HSE06 on r2SCAN+rVV10 geometries gives wurtzite Al0.75Sc0.25N:Si with 6.25% cation-site substitution and 2.08% of cation sites vacant for charge compensation ((0001) film at +2% biaxial strain, one quasi-random Al32Sc12Si3N48 cell, lowest unconstrained path found for polarization reversal in 48 formula units) a theoretical bandgap (at the transition state) of 4.00 eV.
HSE06 on r2SCAN+rVV10 geometries gives non-centrosymmetric orthorhombic Pca21 ZrO2 co-substituted with N on 1.56% of the anion positions and Cl on 1.56% of the anion positions (stress-free, Zr32O62NCl cell) (remark: not checked against measurements) a theoretical bandgap (counting any defect levels) of 5.12 eV.
rev-vdW-DF2 predicts that a PtSSe (Se-Pt-S from the bottom) on PtSe2 bilayer in AbC BcA stacking (sites lettered from the bottom, anions in capitals, strained to a common lattice) (remark: not checked against measurements) has a theoretical bandgap of 0.84 eV.
HSE06 on r2SCAN+rVV10 geometries gives antipolar orthorhombic (Pbca) ZrO2 doped with 6.25 cat.% Mg, charge-compensated by oxygen vacancies on 3.12% of the O sites (clamped to the polar phase's (111) plane at +2% biaxial strain, in its own lowest orientation, one quasi-random Zr30Mg2O62 cell) (remark: not checked against measurements) a theoretical bandgap (counting any defect levels) of 5.14 eV.